DFT results

CuZn3Ni36O40 (P-1, triclinic) by HSE06 (remark: the magnetic order is undecided) → largest atomic moment 1.69 μB, magnetisation 0.11 T
Sc2Zr3Ge4 (Pnma, orthorhombic) by r²SCAN (remark: the magnetic order is undecided) → largest atomic moment 0.20 μB, magnetisation 0.08 T, size of the spin polarisation at Fermi level 11 %, lead of parallel spins over the best other order 4 meV per magnetic atom
YFe2B2 (I4/mmm, tetragonal) by r²SCAN (remark: the magnetic order is undecided) → largest atomic moment 1.69 μB, magnetisation 0.57 T, size of the spin polarisation at Fermi level 8 %, lead of parallel spins over the best other order 0.0 meV per magnetic atom
Ti4Zn3Al (Pmmm, orthorhombic) by r2SCAN+rVV10 → largest atomic moment 0.80 μB, magnetisation 0.00 T, size of the spin polarisation at Fermi level 0.00 %, lead of parallel spins over the best other order -7 meV per magnetic atom
LaCrTeO6 (P-31c, trigonal) by r2SCAN+U → largest atomic moment 2.43 μB, magnetisation 0.00 T, lead of parallel spins over the best other order -5 meV per magnetic atom
V4GaSnC2 (P-6m2, hexagonal) by r²SCAN (remark: the magnetic order is undecided) → largest atomic moment 0.27 μB, magnetisation 0.00 T, size of the spin polarisation at Fermi level 0.00 %, lead of parallel spins over the best other order -1 meV per magnetic atom
Sn8Ge15RuO48 (P1, triclinic) by r²SCAN → largest atomic moment 0.97 μB, magnetisation 0.02 T
CoAl15Sn8O32 (P1) by r²SCAN (remark: the magnetic order is undecided) → largest atomic moment 2.72 μB, magnetisation 0.06 T, lead of parallel spins over the best other order 0.0 meV per magnetic atom
Cu8Mg16In7TaSe32 (P1, triclinic) by r2SCAN+rVV10 (remark: the magnetic order is undecided) → largest atomic moment 0.96 μB, magnetisation 0.01 T, lead of parallel spins over the best other order 0.0 meV per magnetic atom
La2RhSi (R3m, rhombohedral) by r2SCAN+rVV10 (remark: the magnetic order is undecided) → largest atomic moment 0.09 μB, magnetisation 0.05 T
MnFeSi (Pnma, orthorhombic) by r²SCAN → largest atomic moment 3.14 μB, magnetisation 1.60 T, size of the spin polarisation at Fermi level 42 %, lead of parallel spins over the best other order 129 meV per magnetic atom
LiNi2O4 (Imma) by HSE06 (remark: the magnetic order is undecided) → largest atomic moment 0.85 μB, magnetisation 0.18 T, lead of parallel spins over the best other order -1 meV per magnetic atom
UIrGa5 (P4/mmm, tetragonal) by r²SCAN → largest atomic moment 2.21 μB, magnetisation 0.00 T, size of the spin polarisation at Fermi level 0.00 %, lead of parallel spins over the best other order -117 meV per magnetic atom
La2MgNi9 (R3m, rhombohedral) by r²SCAN (remark: the magnetic order is undecided) → largest atomic moment 0.36 μB, magnetisation 0.14 T, size of the spin polarisation at Fermi level 48 %, lead of parallel spins over the best other order 2 meV per magnetic atom
TaAg8Ge7Si8P24 (Cm, monoclinic) by r²SCAN → largest atomic moment 0.42 μB, magnetisation 0.00 T, lead of parallel spins over the best other order -5 meV per magnetic atom
La4Co2Sn5 (C2/m, monoclinic) by r²SCAN → largest atomic moment 1.67 μB, magnetisation 0.00 T, size of the spin polarisation at Fermi level 0.00 %, lead of parallel spins over the best other order -12 meV per magnetic atom
Yb3AlO (Pm-3m, cubic) by r²SCAN → largest atomic moment 0.26 μB, magnetisation 0.10 T, size of the spin polarisation at Fermi level 91 %, lead of parallel spins over the best other order 6 meV per magnetic atom
Ti7Nb(CO3)16 (P-1, triclinic) by r²SCAN (remark: the magnetic order is undecided) → largest atomic moment 0.06 μB, magnetisation 0.01 T, size of the spin polarisation at Fermi level 30 %
Ba8La15TiO32 (C2/m) by r²SCAN (remark: the magnetic order is undecided) → largest atomic moment 0.66 μB, magnetisation 0.01 T, lead of parallel spins over the best other order 0.0 meV per magnetic atom
Ba8PbNi7F32 (P1, triclinic) by r2SCAN+U (remark: the magnetic order is undecided) → largest atomic moment 1.74 μB, magnetisation 0.03 T, lead of parallel spins over the best other order -23 meV per magnetic atom
Ba3Mg8V(PO4)8 (P-3, trigonal) by r2SCAN0 (remark: the magnetic order is undecided) → largest atomic moment 2.41 μB, magnetisation 0.05 T
VO2 (C2) by HSE06 (remark: the magnetic order is undecided) → largest atomic moment 0.76 μB, magnetisation 0.34 T, lead of parallel spins over the best other order 1 meV per magnetic atom
Na2BaMnV2O8 (P-3, trigonal) by r2SCAN+U (remark: the magnetic order is undecided) → largest atomic moment 4.18 μB, magnetisation 0.30 T, lead of parallel spins over the best other order 0.0 meV per magnetic atom
LiCo4O8 (R-3m) by r²SCAN (remark: the magnetic order is undecided) → largest atomic moment 0.81 μB, magnetisation 0.00 T